Relaxed structures from a DFT study of Fe on Ga's site at the perfect basal screw dislocation in GaN (P63mc)

They can include metastable forms and reference structures, such as a clean host or a free molecule. Learned potentials proposed many of the starting structures, and made any amorphous part.

The defect in the dipole's cell (FeGa287N288, charge -1, net moment 4 μB), relaxed in r2SCAN:
576
Lattice="16.6421 -15.5336 1.5917 16.5744 15.5336 -1.592 0 0 12.7345" pbc="T T T"
N 23.27 7.432 -0.697
Ga 10.365 8.08 -0.62
N 12.206 7.447 -0.471
Ga 21.434 8.083 -0.523
N 21.436 10.04 -0.498
Ga 12.21 10.667 -0.481
N 21.428 4.876 -0.416
Ga 12.218 5.498 -0.416
N 17.735 7.459 -0.41
Ga 15.896 8.091 -0.399
N 15.898 10.042 -0.399
Ga 17.737 10.679 -0.397
Ga 21.403 2.92 -0.261
N 15.901 4.866 -0.315
Ga 17.739 5.508 -0.329
N 17.735 12.631 -0.321
Ga 15.895 13.266 -0.293
N 12.202 2.261 -0.184
N 17.722 2.279 -0.143
Ga 15.893 2.916 -0.149
N 15.923 -0.316 0.138
Ga 17.755 0.332 0.113
N 21.446 -0.322 0.2
Ga 12.24 0.316 0.18
N 3.861 2.273 0.21
Ga 29.741 2.911 0.196
N 17.769 -2.901 0.324
Ga 15.932 -2.265 0.298
Ga 23.258 0.342 0.273
N 12.245 -2.92 0.389
Ga 21.467 -2.269 0.418
N 10.429 -0.326 0.377
N 26.01 2.242 0.359
Ga 10.413 -2.272 0.531
N 10.405 -5.503 0.65
Ga 7.609 2.902 0.564
N 7.612 4.851 0.614
Ga 26.051 5.483 0.622
Ga 23.31 -4.851 0.666
N 23.298 -2.906 0.654
Ga 6.701 -4.854 0.934
Ga 24.201 8.076 0.873
N 27.015 -5.507 0.952
N 6.691 -2.897 0.963
Ga 24.219 2.894 1.011
N 24.222 4.849 0.969
Ga 9.442 5.489 0.968
N 9.43 7.439 0.958
Ga 27.025 -2.274 1.078
N 20.499 7.461 1.084
Ga 13.132 8.086 1.128
N 13.137 10.034 1.118
Ga 20.505 10.676 1.11
N 28.861 -2.922 1.214
Ga 4.854 -2.274 1.173
N 9.391 2.246 1.244
N 13.144 4.859 1.2
Ga 20.503 5.509 1.176
N 14.972 7.453 1.193
Ga 18.661 8.093 1.174
N 18.663 10.045 1.186
Ga 14.973 10.676 1.195
N 27.055 -0.333 1.251
Ga 6.645 0.348 1.317
N 18.661 4.875 1.269
Ga 14.98 5.503 1.263
N 14.976 12.625 1.283
Ga 18.658 13.266 1.278
N 4.839 -0.322 1.391
Ga 28.854 0.317 1.427
N 20.463 2.275 1.376
Ga 13.134 2.912 1.398
Ga 18.646 2.922 1.427
N 32.538 -0.318 1.462
Ga 1.149 0.328 1.484
N 14.965 2.271 1.458
N 15.005 -13.262 1.727
N 18.684 -0.313 1.729
Ga 14.999 0.323 1.711
Ga 20.515 0.339 1.741
Ga 18.68 -12.612 1.754
N 13.173 -0.324 1.788
N 28.818 2.264 1.781
Ga 4.795 2.926 1.842
N 18.699 -10.662 1.913
Ga 15.015 -10.031 1.92
N 15.008 -2.909 1.906
Ga 18.695 -2.262 1.907
Ga 26.984 2.903 1.945
N 13.182 -10.673 1.985
Ga 20.535 -10.02 2.001
N 15.01 -8.08 1.992
Ga 18.696 -7.436 2.01
N 18.699 -5.487 2
Ga 15.011 -4.858 1.993
N 20.53 -2.901 2.014
Ga 13.171 -2.273 1.953
Ga 9.445 0.316 1.96
N 6.589 2.24 2.027
N 20.535 -8.073 2.098
Ga 13.168 -7.449 2.058
N 13.173 -5.499 2.073
Ga 20.541 -4.85 2.075
N 24.302 -0.316 2.059
N 9.466 -8.094 2.23
N 9.463 -2.909 2.164
N 26.998 4.851 2.175
Ga 6.663 5.49 2.196
Ga 24.235 -7.449 2.308
N 24.243 -5.498 2.281
Ga 9.472 -4.862 2.254
Ga 24.25 -2.252 2.251
N 7.634 -5.498 2.503
Ga 26.08 -4.858 2.529
Ga 7.641 -2.26 2.544
N 23.268 7.443 2.488
N 26.074 -2.913 2.627
N 10.386 4.849 2.6
Ga 23.272 5.484 2.568
Ga 10.363 8.084 2.564
N 23.199 2.243 2.737
N 12.204 7.449 2.713
Ga 21.432 8.088 2.661
N 21.436 10.044 2.685
Ga 12.207 10.671 2.703
N 3.922 -2.904 2.765
Ga 29.778 -2.271 2.832
N 7.687 -0.315 2.756
Ga 26.05 0.316 2.842
Ga 10.376 2.906 2.834
N 21.428 4.878 2.767
Ga 12.217 5.5 2.768
N 17.735 7.46 2.772
Ga 15.896 8.092 2.785
N 15.899 10.042 2.785
Ga 17.737 10.68 2.787
Ga 21.405 2.923 2.925
N 15.901 4.866 2.868
Ga 17.739 5.508 2.854
N 17.735 12.631 2.863
Ga 15.895 13.267 2.89
N 2.079 -0.317 3.049
N 29.789 -0.323 3.004
Ga 3.902 0.338 3.032
N 12.201 2.261 2.999
N 17.718 2.277 3.041
Ga 15.89 2.916 3.035
Ga 31.609 0.323 3.073
N 17.759 -13.259 3.324
Ga 15.926 -12.618 3.333
N 15.926 -0.316 3.319
Ga 17.759 0.33 3.295
N 21.443 -0.316 3.388
Ga 12.239 0.316 3.364
N 3.861 2.273 3.394
Ga 29.744 2.912 3.381
N 15.94 -10.668 3.499
Ga 17.775 -10.024 3.51
N 17.768 -2.901 3.507
Ga 15.931 -2.266 3.482
Ga 23.254 0.353 3.485
N 26.004 2.251 3.534
N 21.464 -10.658 3.594
Ga 12.253 -10.036 3.6
N 17.773 -8.075 3.594
Ga 15.933 -7.441 3.584
N 15.935 -5.492 3.586
Ga 17.775 -4.85 3.583
N 12.246 -2.919 3.572
Ga 21.464 -2.265 3.606
N 10.428 -0.326 3.56
N 12.242 -8.083 3.658
Ga 21.466 -7.439 3.705
N 21.47 -5.489 3.684
Ga 12.245 -4.867 3.67
Ga 10.413 -2.271 3.714
Ga 7.609 2.903 3.748
Ga 10.399 -7.453 3.807
N 10.405 -5.499 3.833
Ga 23.31 -4.843 3.849
N 23.298 -2.894 3.83
N 7.612 4.851 3.798
Ga 26.051 5.489 3.805
N 23.302 -8.092 3.878
N 27.011 -5.501 4.135
Ga 6.701 -4.852 4.116
N 6.691 -2.895 4.146
N 24.221 4.859 4.149
N 9.429 7.442 4.141
Ga 24.202 8.085 4.058
Ga 24.213 2.904 4.204
Ga 9.442 5.491 4.151
Ga 27.017 -2.264 4.261
N 20.498 7.463 4.267
Ga 13.131 8.088 4.312
N 13.136 10.036 4.3
Ga 20.504 10.678 4.294
N 28.853 -2.918 4.396
Ga 4.854 -2.273 4.357
N 27.035 -0.323 4.426
N 9.391 2.246 4.428
N 13.143 4.859 4.383
Ga 14.979 5.504 4.446
Ga 20.5 5.511 4.361
N 14.972 7.454 4.376
Ga 18.66 8.094 4.357
N 18.663 10.046 4.369
Ga 14.973 10.677 4.379
Ga 6.645 0.348 4.501
N 18.66 4.875 4.451
N 14.974 12.626 4.466
Ga 18.658 13.267 4.462
N 4.839 -0.321 4.574
N 32.541 -0.318 4.645
Ga 28.844 0.318 4.61
N 14.962 2.271 4.641
N 20.463 2.278 4.556
Ga 13.132 2.912 4.581
Ga 18.644 2.922 4.611
Ga 1.15 0.329 4.667
N 15.006 -13.262 4.911
Ga 18.68 -12.612 4.937
N 18.683 -0.313 4.912
Ga 14.998 0.323 4.893
Ga 20.513 0.342 4.935
N 13.173 -0.323 4.97
N 28.816 2.265 4.962
Ga 4.795 2.926 5.026
N 18.699 -10.661 5.096
Ga 15.016 -10.03 5.104
N 15.008 -2.908 5.089
Ga 13.171 -2.272 5.137
Ga 18.694 -2.261 5.092
Ga 9.445 0.316 5.144
Ga 26.983 2.905 5.127
N 13.184 -10.673 5.168
Ga 20.535 -10.02 5.184
N 15.011 -8.079 5.176
Ga 13.169 -7.447 5.242
Ga 18.697 -7.436 5.194
N 18.699 -5.487 5.184
Ga 15.011 -4.857 5.177
N 20.529 -2.898 5.198
N 24.284 -0.303 5.221
N 6.589 2.24 5.21
N 20.535 -8.073 5.282
N 13.173 -5.498 5.257
Ga 20.541 -4.848 5.26
N 9.463 -2.907 5.347
N 9.466 -8.088 5.413
Ga 9.473 -4.858 5.438
Ga 24.243 -2.241 5.435
N 27 4.855 5.355
Ga 6.663 5.491 5.38
Ga 24.235 -7.444 5.492
N 24.241 -5.493 5.463
N 7.635 -5.492 5.686
Ga 26.077 -4.85 5.713
Ga 7.64 -2.259 5.728
Ga 23.27 5.498 5.749
N 23.266 7.454 5.669
Ga 10.362 8.087 5.747
N 26.069 -2.904 5.81
N 10.386 4.849 5.783
Ga 21.429 8.092 5.844
N 3.922 -2.902 5.948
N 7.687 -0.315 5.94
N 23.2 2.253 5.895
N 21.427 4.882 5.949
N 12.203 7.45 5.896
N 21.434 10.047 5.869
Ga 12.206 10.673 5.887
Ga 29.776 -2.269 6.015
Ga 26.038 0.32 6.036
Ga 10.376 2.906 6.018
Ga 12.217 5.5 5.951
Ga 17.737 5.509 6.038
N 17.734 7.46 5.956
Ga 15.895 8.092 5.968
N 15.898 10.042 5.968
Ga 17.737 10.68 5.97
N 17.735 12.631 6.046
Ga 21.405 2.925 6.107
N 15.899 4.867 6.051
Ga 15.895 13.267 6.073
N 2.08 -0.316 6.233
N 29.79 -0.321 6.181
Ga 3.903 0.338 6.216
N 12.201 2.261 6.183
N 17.713 2.277 6.221
Ga 15.888 2.916 6.217
Ga 31.61 0.323 6.254
N 17.76 -13.259 6.507
Ga 15.928 -12.617 6.517
N 15.922 -0.317 6.5
Ga 12.24 0.316 6.547
Ga 17.754 0.33 6.478
N 21.445 -0.31 6.571
N 3.861 2.274 6.577
Ga 29.744 2.913 6.563
N 15.941 -10.667 6.683
Ga 17.775 -10.024 6.694
N 17.767 -2.902 6.69
Ga 15.931 -2.266 6.665
N 10.429 -0.326 6.744
Ga 23.258 0.367 6.689
N 26 2.259 6.71
N 21.464 -10.658 6.778
Ga 12.253 -10.034 6.783
N 12.243 -8.082 6.841
N 17.773 -8.075 6.778
Ga 15.933 -7.441 6.768
N 15.935 -5.492 6.77
Ga 17.775 -4.85 6.767
N 12.246 -2.918 6.756
Ga 21.462 -2.258 6.792
Ga 21.466 -7.438 6.889
N 21.47 -5.49 6.867
Ga 12.246 -4.866 6.854
Ga 10.413 -2.271 6.899
Ga 7.609 2.902 6.931
Ga 10.4 -7.45 6.991
N 10.406 -5.497 7.017
Ga 23.308 -4.837 7.033
N 23.294 -2.889 7.012
N 7.612 4.851 6.981
Ga 26.053 5.496 6.985
N 23.302 -8.091 7.062
Ga 24.201 8.078 7.246
N 27.01 -5.497 7.317
Ga 6.701 -4.852 7.302
N 6.691 -2.895 7.33
N 24.226 4.885 7.318
Ga 9.441 5.49 7.334
N 9.429 7.441 7.323
Ga 27.015 -2.256 7.446
Ga 24.201 2.934 7.369
N 20.497 7.466 7.449
Ga 4.854 -2.274 7.541
Ga 20.498 5.514 7.543
Ga 13.132 8.088 7.494
Ga 18.659 8.095 7.541
N 13.137 10.035 7.482
Ga 20.504 10.677 7.479
N 28.853 -2.916 7.579
N 27.053 -0.317 7.603
N 9.391 2.246 7.612
N 13.143 4.859 7.566
N 18.657 4.876 7.633
Ga 14.979 5.503 7.63
N 14.972 7.454 7.56
N 18.662 10.047 7.553
Ga 14.973 10.677 7.562
N 14.976 12.626 7.649
Ga 18.658 13.267 7.646
Ga 6.645 0.348 7.685
N 20.45 2.275 7.727
N 4.839 -0.321 7.759
N 32.54 -0.317 7.828
Ga 28.853 0.321 7.791
N 14.964 2.271 7.826
Ga 13.133 2.912 7.765
Ga 18.641 2.921 7.791
Ga 1.15 0.329 7.851
N 15.006 -13.261 8.093
Ga 18.68 -12.611 8.121
N 18.671 -0.314 8.088
Ga 15 0.322 8.077
Ga 20.513 0.337 8.128
N 28.819 2.268 8.144
N 13.173 -0.323 8.154
Ga 4.794 2.925 8.209
N 18.699 -10.661 8.28
Ga 15.016 -10.03 8.288
N 15.009 -2.908 8.273
Ga 13.172 -2.272 8.321
Ga 18.696 -2.259 8.274
N 24.33 -0.296 8.343
Ga 9.445 0.316 8.328
Ga 26.983 2.906 8.302
N 13.183 -10.671 8.351
Ga 20.535 -10.019 8.368
N 15.011 -8.079 8.36
Ga 13.169 -7.448 8.427
Ga 18.697 -7.436 8.378
N 13.173 -5.498 8.441
N 18.698 -5.488 8.368
Ga 15.011 -4.857 8.361
Ga 20.541 -4.847 8.442
N 20.527 -2.905 8.377
N 6.589 2.24 8.394
N 20.535 -8.073 8.466
N 9.463 -2.909 8.532
N 26.996 4.853 8.537
N 9.468 -8.083 8.595
N 24.241 -5.491 8.645
Ga 9.472 -4.862 8.623
Ga 24.238 -2.216 8.615
Ga 6.663 5.49 8.563
Ga 24.234 -7.442 8.675
N 7.634 -5.495 8.871
Ga 26.076 -4.845 8.895
Ga 7.641 -2.26 8.912
Ga 23.273 5.467 8.941
N 23.268 7.437 8.857
Ga 10.364 8.083 8.928
N 26.068 -2.9 8.995
N 23.199 2.308 8.976
N 10.386 4.849 8.966
Ga 21.433 8.084 9.029
N 3.922 -2.903 9.133
N 7.687 -0.315 9.124
N 21.418 4.889 9.131
Ga 12.218 5.499 9.135
N 12.205 7.448 9.079
N 17.735 7.46 9.14
N 21.435 10.042 9.053
Ga 12.208 10.671 9.069
Ga 29.777 -2.268 9.197
Ga 26.04 0.329 9.207
Ga 10.376 2.906 9.201
N 15.9 4.866 9.235
Ga 17.739 5.508 9.221
Ga 15.896 8.092 9.152
N 15.898 10.042 9.151
Ga 17.737 10.68 9.154
N 17.735 12.631 9.23
Ga 21.417 2.924 9.26
Ga 15.895 13.267 9.257
N 2.079 -0.316 9.417
N 29.793 -0.321 9.366
Ga 3.902 0.338 9.4
Ga 31.611 0.324 9.439
N 12.201 2.261 9.367
N 17.719 2.277 9.408
Ga 15.892 2.915 9.403
N 17.759 -13.259 9.691
Ga 15.926 -12.618 9.7
N 15.924 -0.316 9.686
N 21.396 -0.317 9.743
Ga 12.24 0.316 9.731
Ga 17.759 0.328 9.661
Ga 29.74 2.912 9.748
Ga 15.933 -2.265 9.849
N 3.861 2.273 9.761
N 15.94 -10.668 9.866
Ga 17.775 -10.024 9.878
N 12.246 -2.919 9.94
N 17.769 -2.9 9.876
N 10.429 -0.327 9.928
Fe 23.321 0.34 9.901
N 26.024 2.252 9.892
N 21.464 -10.659 9.961
Ga 12.25 -10.036 9.968
N 12.242 -8.083 10.025
N 17.773 -8.075 9.962
Ga 15.933 -7.441 9.952
N 15.936 -5.491 9.954
Ga 12.244 -4.868 10.039
Ga 17.776 -4.849 9.95
Ga 21.461 -2.234 9.967
Ga 21.467 -7.437 10.072
N 21.471 -5.489 10.05
Ga 10.413 -2.272 10.082
Ga 7.609 2.902 10.115
N 23.302 -8.092 10.244
Ga 10.398 -7.456 10.178
N 10.405 -5.501 10.203
Ga 23.308 -4.83 10.213
N 23.3 -2.881 10.199
N 7.612 4.851 10.165
Ga 26.038 5.467 10.174
Ga 24.201 8.075 10.426
N 27.014 -5.503 10.496
Ga 6.7 -4.854 10.486
N 6.69 -2.896 10.514
Ga 24.19 2.807 10.512
N 24.218 4.812 10.517
Ga 9.442 5.49 10.518
N 9.43 7.441 10.507
Ga 27.02 -2.263 10.626
N 20.498 7.462 10.636
Ga 4.854 -2.274 10.725
N 13.144 4.858 10.75
Ga 20.501 5.508 10.727
N 14.973 7.453 10.744
Ga 13.132 8.086 10.678
Ga 18.661 8.093 10.725
N 13.137 10.033 10.666
N 18.663 10.046 10.737
Ga 14.973 10.676 10.745
Ga 20.505 10.674 10.662
N 28.858 -2.919 10.762
N 27.05 -0.325 10.782
N 9.391 2.245 10.795
N 18.659 4.876 10.819
Ga 14.98 5.503 10.814
N 14.976 12.625 10.833
Ga 18.658 13.266 10.829
N 4.839 -0.322 10.942
Ga 6.645 0.348 10.869
N 20.473 2.287 10.914
Ga 13.134 2.911 10.949
N 32.54 -0.317 11.013
Ga 1.149 0.328 11.035
Ga 28.849 0.319 10.972
N 14.965 2.271 11.01
Ga 18.652 2.922 10.973
N 15.005 -13.261 11.278
Ga 18.68 -12.612 11.305
N 13.174 -0.324 11.338
N 18.672 -0.309 11.287
Ga 15 0.322 11.261
Ga 20.513 0.345 11.274
N 28.815 2.265 11.331
Ga 4.794 2.925 11.393
N 13.182 -10.673 11.536
N 18.699 -10.662 11.464
Ga 15.015 -10.031 11.472
N 15.011 -8.08 11.543
Ga 15.011 -4.858 11.544
N 15.009 -2.908 11.457
Ga 13.172 -2.273 11.504
Ga 18.698 -2.257 11.458
Ga 9.445 0.316 11.511
Ga 26.974 2.898 11.495
Ga 20.535 -10.02 11.551
N 20.535 -8.074 11.648
Ga 13.169 -7.449 11.61
Ga 18.697 -7.436 11.561
N 13.173 -5.499 11.625
N 18.699 -5.488 11.551
Ga 20.541 -4.847 11.624
N 20.531 -2.902 11.564
N 6.589 2.24 11.578
N 9.463 -2.909 11.715
N 24.371 -0.359 11.667
N 26.996 4.847 11.727
Ga 6.663 5.49 11.746
N 9.463 -8.101 11.781
N 24.243 -5.494 11.827
Ga 9.472 -4.862 11.806
Ga 24.266 -2.267 11.818
Ga 24.235 -7.445 11.857
N 7.634 -5.498 12.055
Ga 26.086 -4.864 12.079
Ga 7.64 -2.26 12.095
N 10.386 4.848 12.15
Ga 23.278 5.465 12.11
N 26.092 -2.928 12.18
N 3.922 -2.904 12.316
N 7.687 -0.315 12.308
N 23.188 2.23 12.296
Ga 29.777 -2.271 12.38
Ga 26.065 0.293 12.408
Ga 10.376 2.906 12.384
N 2.079 -0.317 12.601
N 29.788 -0.323 12.55
Ga 3.902 0.338 12.584
Ga 31.609 0.323 12.622
N 17.759 -13.259 12.875
Ga 15.926 -12.618 12.884
N 15.94 -10.668 13.05
N 21.463 -10.658 13.145
Ga 17.775 -10.024 13.061
N 17.773 -8.075 13.145
Ga 15.933 -7.441 13.135
N 15.936 -5.492 13.137
Ga 17.776 -4.85 13.133
Ga 12.249 -10.038 13.151
N 12.241 -8.085 13.209
N 21.469 -5.492 13.234
Ga 12.244 -4.868 13.221
Ga 21.465 -7.44 13.255
N 23.302 -8.092 13.428
Ga 10.397 -7.459 13.357
